DFT results

Formula; Symmetry; Case; Functional; Remark; Magnetic moment [μB per atom]
RhCo₂Pt; I4̄m2; -; HISS; -; 1.4
Pt₂Ni; I4/mmm; (001) face, thickness t = 5.5 Å; HSEsol; doubtful: the cells may be in different spin or electronic states, so their differences needn't come from the stated change; 0.6
Ti₂CuAl₃; P6₃/mmc; -; r²SCAN+D3(BJ); -; 0.3
VFeSb; P6₃/mmc; -; HISS; doubtful; 1.3
MnZn2N3; Cmc21; (110) surface, 9.4 Å film; DFT-r2SCAN; not the ground state; 0.3
MnPdNiGa; I4̄m2; (100) face, thickness t = 5.7 Å; HISS; -; 1.2
H₂V₂O₅; C2/m; -; DFT-HSE06; -; 0.2
V₆AlSn; Pm3̄; -; optB88-vdW; -; 0.2
IrCo₆Ni₅; Immm; (001) face, thickness t = 5.2 Å; DFT (LDA); -; 1.2
WV2O6; P42/mnm; -; HSE12s; -; 0.4
CrIrAl₂; Fm3̄m; -; BEEF-vdW; -; 0.7
La2FeGe4; Amm2; (010) surface, 8.7 Å film; DFT-HSE06; -; 0.3
Fe₂PdNi; I4/mmm; -; DFT-PBEsol; -; 1.6
FePd₅; Cmmm; (010) face, thickness t = 5.7 Å; DFT-HSE06; -; 0.9
Fe₂Pd₅; C2/c; (001) face, thickness t = 3.5 Å; DFT-HSE06; doubtful: the cells may be in different spin or electronic states, so their differences needn't come from the stated change; 1.2
Mn₂NiAs; F4̄3m; -; DFT-PBEsol; -; 1.1
VRu₄Ge₃; I4/mmm; (100) face, thickness t = 6.3 Å; DFT-r2SCAN; -; 0.0
Mn2FeB2; P4/mbm; (101) surface, 6.4 Å film; BEEF-vdW; -; 1.1
manganese aluminium boride MAB phase; -; -; MVS; -; 0.9
Cs2FeH4; I4/mmm; -; DFT-PBEsol; -; 0.3
Cs₂InCrI₆; Fm3̄m; (110) face, thickness t = 8.3 Å; DFT-r2SCAN; not the ground state; 0.3
MnRu2Sn; Fm-3m; -; DFT-r2SCAN; not the ground state; 0.8
Fe3Al; -; (10-10) film, about 9 Å thick ({10-10} on the underlying hexagonal axes); DFT-HSE06; -; 2.0
Zn₄RuO₆; R3̄c; -; DFT-r2SCAN; -; 0.2
CsVS₃; P1̄; -; DFT-r2SCAN; -; 0.2
Sc5FeZn4; P4/mmm; (110) surface, 6.8 Å film; HSE12; -; 0.1
Zr₂TaFe; P4mm; -; DFT-r2SCAN; -; 0.3
MnPdNi₃; C2; -; DFT-r2SCAN; -; 1.3
Co₂Ag₃Al₃; Cm; (010) face, thickness t = 4.3 Å; HSE03; -; 0.5
Co₄PtAl₅; P4/mmm; (110) face, thickness t = 4.0 Å; DFT-r2SCAN; doubtful; 0.6
K₂AuCoO₄; Amm2; (010) face, thickness t = 8.8 Å; DFT-r2SCAN; -; 0.2
Ta₂VO₆; P3̄1m; (112̄0) face, thickness t = 10.3 Å; DFT-r2SCAN; -; 0.3